First-principles data

| Compound | Symmetry | System | Functional | Result |
|---|---|---|---|---|
| BaZnO₂ | #152 | - | Boltzmann equation in r²SCAN | fraction of the phonon thermal conductivity carried by interband tunneling at 300 K (r2SCAN BTE) 9.33 %; κL,max/κL,min at 300 K (r2SCAN, BTE) 1.15; smallest eigenvalue of the κL tensor at 300 K (r2SCAN-BTE) 2.74 W/m·K; r2SCAN BTE mode-averaged phonon linewidth normalized by frequency at 300 K 3.16 %; mean phonon thermal conductivity at 300 K calculated with the r2SCAN functional 2.9 W/m·K |
| CrPtAl | #194 | - | r2SCAN meta-GGA | ΔEf -0.7 eV atom⁻¹ |
| YCrO₃ | #62 | - | HSE06 hybrid DFT | maximum phonon frequency ω_max at Γ (HSE06, no NAC) 718 cm-1; HSE06 IIR of the most intense line 668 km/mol per formula unit; total IR intensity per unit volume (HSE06) 83.05 km/mol per Å³; HSE06 intensity of the strongest IR band as a share of the total IR intensity 15 % |
| delafossite CuFeO₂ | #166 | - | r²SCAN+U | Λ50 (r2SCAN+U phonon BTE, 300 K) 86.9 nm; four-phonon contribution to the total scattering rate of heat-carrying phonons at 300 K (BTE, r2SCAN+U) 18.5 % |
| PaHfCo₂ | #11 | - | r2SCAN meta-GGA | ΔEf -0.3 eV atom⁻¹ |
| Cu3Au-type MnNi₃ | - | - | r²SCAN, Reuss's bound at 300 K | r2SCAN Reuss-averaged bulk modulus at 300 K 178.8 GPa |
| PdPt₈ | #139 | (301) face | r2SCAN meta-GGA | work function φ 5.7 eV |
| MgHg4Te5 | I-4 | (312) surface | r2SCAN meta-GGA | surface energy 0.2 J m⁻² |